First-principles data

compound, case, theory, remark, result
conversion of the ring species cyclo[C(O)CCH2CHCHCCHCH]* to cyclo[C(O)CCHCHCHCCHCH]* with release of H* onto Rh(100), -, rev-vdW-DF2, -, "d_TS(C-H), breaking bond 1.59 angstrom; magnitude of the TS imaginary frequency with the slab atoms held fixed 747 1/cm; net charge on the adsorbate at the saddle point (Bader partitioning) -0.78 e; ΔE_ZPE‡ for the forward reaction -0.19 eV"
"adsorbed CH2C(C)CH2 → adsorbed CH2C(C)CH + adsorbed H on η2-CuAl(001) with Al/Cu termination, lattice axes labelled so that b < c < a", -, rev-vdW-DF2, -, "d_TS(C-H), breaking bond 1.87 angstrom; magnitude of the TS imaginary frequency with the slab atoms held fixed 808 1/cm; net charge on the adsorbate at the saddle point (Bader partitioning) -2.88 e; ΔE_ZPE‡ for the forward reaction -0.21 eV"
CH3CO* → CH2CO* + H* on Al/Ru-terminated RuAl(110), -, rev-vdW-DF2, -, "d_TS(C-H), breaking bond 1.58 angstrom; magnitude of the TS imaginary frequency with the slab atoms held fixed 822 1/cm; net charge on the adsorbate at the saddle point (Bader partitioning) -0.98 e; ΔE_ZPE‡ for the forward reaction -0.14 eV"
the reaction CHCHCHCHCO* → CCHCHCHCO* + H* on Pt(111), -, rev-vdW-DF2, -, "d_TS(C-H), breaking bond 1.49 angstrom; magnitude of the TS imaginary frequency with the slab atoms held fixed 757 1/cm; net charge on the adsorbate at the saddle point (Bader partitioning) -0.11 e; ΔE_ZPE‡ for the forward reaction -0.12 eV"
Mo((CH3)3CN)2Cl2* → Mo(CH3C(CH2)(CH3)N)((CH3)3CN)Cl2* + H* on Mo(110) with 11.4 O nm⁻² preadsorbed, 1.75 nm² surface supercell, rev-vdW-DF2, "the layer has a lower arrangement that the search missed; the barrier may be too high, as the path starts above the reactants' lowest state; the layer rearranges into a higher form than its reference, and a lower one may exist", "d_TS(C-H), breaking bond 1.57 angstrom; magnitude of the TS imaginary frequency with the slab atoms held fixed 390 1/cm; net charge on the adsorbate at the saddle point (Bader partitioning) -1.25 e; ΔE_ZPE‡ for the forward reaction -0.16 eV"
Hf(CH3)* → Hf(CH2)* + H* on Si-terminated HfSi(210) (b < c < a), -, rev-vdW-DF2, -, "d_TS(C-H), breaking bond 1.75 angstrom; magnitude of the TS imaginary frequency with the slab atoms held fixed 723 1/cm; net charge on the adsorbate at the saddle point (Bader partitioning) -0.13 e; ΔE_ZPE‡ for the forward reaction -0.16 eV"
CH3CH(CH2)NCCH3* → CH3C(CH2)NCCH3* + H* on Co/Si-terminated CoSi2(110), -, rev-vdW-DF2, -, "d_TS(C-H), breaking bond 1.49 angstrom; magnitude of the TS imaginary frequency with the slab atoms held fixed 611 1/cm; net charge on the adsorbate at the saddle point (Bader partitioning) -1.90 e; ΔE_ZPE‡ for the forward reaction -0.18 eV"
surface reaction CH3CH2CH2CH2(ads) → CH3CH2CH2CH(ads) + H(ads) on ScSi(010) with mixed Sc/Si termination (c < a < b), -, rev-vdW-DF2, -, "d_TS(C-H), breaking bond 1.88 angstrom; magnitude of the TS imaginary frequency with the slab atoms held fixed 943 1/cm; net charge on the adsorbate at the saddle point (Bader partitioning) -1.23 e; ΔE_ZPE‡ for the forward reaction -0.23 eV"
the reaction CH3C(CH2)NH2* → CH2C(CH2)NH2* + H* on Ni/Si-terminated NiSi(010) (axes b < a < c), -, rev-vdW-DF2, a much lower path may exist, "d_TS(C-H), breaking bond 1.41 angstrom; magnitude of the TS imaginary frequency with the slab atoms held fixed 825 1/cm; net charge on the adsorbate at the saddle point (Bader partitioning) -0.56 e; ΔE_ZPE‡ for the forward reaction -0.17 eV"
"dissociation of adsorbed HCOOH into COOH* and H* on Ru(0001) bearing 1.3 1,5-cyclooctadiene per nm²", "1.59 nm² cell, cod: 1,5-cyclooctadiene", rev-vdW-DF2, -, "d_TS(C-H), breaking bond 1.40 angstrom; magnitude of the TS imaginary frequency with the slab atoms held fixed 475 1/cm; net charge on the adsorbate at the saddle point (Bader partitioning) -0.62 e; ΔE_ZPE‡ for the forward reaction -0.13 eV"
the reaction CH3* → CH2* + H* on Ni-terminated δ-Ni2Si(100) (axes b < a < c) precovered with 7.6 CH3 per nm², 1.05 nm² cell, rev-vdW-DF2, "the layer rearranges into a higher form than its reference, and a lower one may exist; the search may have missed a lower arrangement of the layer", "d_TS(C-H), breaking bond 1.70 angstrom; magnitude of the TS imaginary frequency with the slab atoms held fixed 931 1/cm; net charge on the adsorbate at the saddle point (Bader partitioning) -0.81 e; ΔE_ZPE‡ for the forward reaction -0.13 eV"
reaction Ir(C2H4)2(Cp)* + O* → Ir(cyclo[CCHCHCHCH])(C2H4)2* + OH* on Ir(211) precovered with 7.7 O per nm², 1.82 nm² surface supercell, rev-vdW-DF2, "the barrier may be too high, as the path starts above the reactants' lowest state", "d_TS(C-H), breaking bond 1.37 angstrom; H-O bond length in the transition state (forming bond) 1.25 angstrom; magnitude of the TS imaginary frequency with the slab atoms held fixed 1300 1/cm; net charge on the adsorbate at the saddle point (Bader partitioning) 0.05 e; ΔE_ZPE‡ for the forward reaction -0.15 eV"
the reaction CH2CNHCH* → CH2CNHC* + H* on Ni(111), -, rev-vdW-DF2, -, "d_TS(C-H), breaking bond 1.74 angstrom; magnitude of the TS imaginary frequency with the slab atoms held fixed 722 1/cm; net charge on the adsorbate at the saddle point (Bader partitioning) -0.66 e; ΔE_ZPE‡ for the forward reaction -0.14 eV"
reaction Sc(Me-amd)Cp2* → Sc(cyclo[CCHCHCHCH])(Me-amd)(Cp)* + H* on Al/Sc-terminated Al3Sc(111) precovered with 2.5 CH3CH(CH2)CH3 per nm², "2.03 nm² cell, Me-amd: N,N'-dimethylacetamidinate", rev-vdW-DF2, -, "d_TS(C-H), breaking bond 1.67 angstrom; magnitude of the TS imaginary frequency with the slab atoms held fixed 639 1/cm; net charge on the adsorbate at the saddle point (Bader partitioning) -1.09 e; ΔE_ZPE‡ for the forward reaction -0.24 eV"
the reaction Rh(CH2CHCH2)(CO)2* → Rh(CH2CCH2)(CO)2* + H* on Si-terminated MnP-type RhSi(011) (axes b < a < c) precovered with 12.6 Si per nm², 1.58 nm² cell, rev-vdW-DF2, "the barrier may be too high, as the path starts above the reactants' lowest state; the search may have missed a lower arrangement of the layer", "d_TS(C-H), breaking bond 1.67 angstrom; magnitude of the TS imaginary frequency with the slab atoms held fixed 621 1/cm; net charge on the adsorbate at the saddle point (Bader partitioning) -1.29 e; ΔE_ZPE‡ for the forward reaction -0.21 eV"
CH3CHCH2(ads) → CH2CHCH2(ads) + H(ads) on Al-terminated NiAl(100), -, rev-vdW-DF2, -, "d_TS(C-H), breaking bond 1.73 angstrom; magnitude of the TS imaginary frequency with the slab atoms held fixed 656 1/cm; net charge on the adsorbate at the saddle point (Bader partitioning) -1.47 e; ΔE_ZPE‡ for the forward reaction -0.15 eV"
Me-amd_ads + O_ads → CH3NC(CH3)NCH2_ads + OH_ads on Cu(111), "Me-amd: N,N'-dimethylacetamidinate", rev-vdW-DF2, -, "d_TS(C-H), breaking bond 1.45 angstrom; H-O bond length in the transition state (forming bond) 1.16 angstrom; magnitude of the TS imaginary frequency with the slab atoms held fixed 1192 1/cm; net charge on the adsorbate at the saddle point (Bader partitioning) -1.08 e; ΔE_ZPE‡ for the forward reaction -0.16 eV"
surface reaction N(CH3)2_ad → CH3NCH2_ad + H_ad on Si-terminated NbSi2(10-12) in the presence of 5.9 coadsorbed C per nm², 1.53 nm² surface supercell, rev-vdW-DF2, "the layer has a lower arrangement that the search missed; the surface itself rearranges; counts from the reactant's rearranged layer; the top may be too high, as its layer is in a higher form than the reactant's; the search may have missed a lower arrangement of the layer; the layer is metastable; a lower path, on which other bonds change too, may exist; the barrier may be too low, as DFT didn't follow the whole path", "d_TS(C-H), breaking bond 1.95 angstrom; magnitude of the TS imaginary frequency with the slab atoms held fixed 50 1/cm; net charge on the adsorbate at the saddle point (Bader partitioning) -0.75 e; ΔE_ZPE‡ for the forward reaction -0.13 eV"
the reaction Ti(N(CH3)2)2Cl2* → Ti(CH3NCH2)(N(CH3)2)Cl2* + H* on Al-terminated Al3Ti(110) precovered with 5.0 C2H5 per nm², 1.4 nm² cell, rev-vdW-DF2, "the barrier may be too high, as the path starts above the reactants' lowest state; the program warned about an electronic state; the layer rearranges into a higher form than its reference, and a lower one may exist", "d_TS(C-H), breaking bond 2.62 angstrom; magnitude of the TS imaginary frequency with the slab atoms held fixed 384 1/cm; ΔE_ZPE‡ for the forward reaction -0.20 eV"
CH3CCH* → CH3CC* + H* on Hf/N-terminated HfN(100), -, rev-vdW-DF2, -, "d_TS(C-H), breaking bond 1.63 angstrom; magnitude of the TS imaginary frequency with the slab atoms held fixed 860 1/cm; net charge on the adsorbate at the saddle point (Bader partitioning) -1.21 e; ΔE_ZPE‡ for the forward reaction -0.15 eV"
reaction Rh(Cp)* → Rh(cyclo[CCHCHCHCH])* + H* on Al/Rh-terminated RhAl(110) precovered with 4.9 AlCl per nm², 1.01 nm² surface supercell, rev-vdW-DF2, -, "d_TS(C-H), breaking bond 1.73 angstrom; magnitude of the TS imaginary frequency with the slab atoms held fixed 599 1/cm; net charge on the adsorbate at the saddle point (Bader partitioning) -1.83 e; ΔE_ZPE‡ for the forward reaction -0.17 eV"
reaction Co(CH3CH(CH2)CH3)(tmeda)Cl* + H* → Co(tmeda)Cl* + CH3CH(CH3)CH3* on Al/Co-terminated CoAl(110), tmeda: tetramethylethylenediamine, rev-vdW-DF2, "the program warned about an electronic state; the barrier may be far too high, as the path may not begin at the reactant's lowest pose; the path may not begin at the reactant's pose", C-H bond length in the transition state (forming bond) 1.76 angstrom; magnitude of the TS imaginary frequency with the slab atoms held fixed 310 1/cm; ΔE_ZPE‡ for the forward reaction 0.01 eV
the reaction CH3C(CH2)NH2* → CH2C(CH2)NH2* + H* on Si-terminated NiSi2(111) precovered with 15.6 Si per nm², 1.15 nm² cell, rev-vdW-DF2, the surface itself rearranges; the layer rearranges into a lower form than its reference, "d_TS(C-H), breaking bond 1.60 angstrom; magnitude of the TS imaginary frequency with the slab atoms held fixed 816 1/cm; net charge on the adsorbate at the saddle point (Bader partitioning) -0.64 e; ΔE_ZPE‡ for the forward reaction -0.17 eV"
reaction CoCp(CO)2* → Co(cyclo[CCHCHCHCH])(CO)2* + H* on Co/Si-terminated CoSi(100) precovered with 15.4 H per nm², 1.56 nm² surface supercell, rev-vdW-DF2, "the barrier may be too high, as the path starts above the reactants' lowest state", "d_TS(C-H), breaking bond 1.45 angstrom; magnitude of the TS imaginary frequency with the slab atoms held fixed 457 1/cm; net charge on the adsorbate at the saddle point (Bader partitioning) -0.41 e; ΔE_ZPE‡ for the forward reaction -0.16 eV"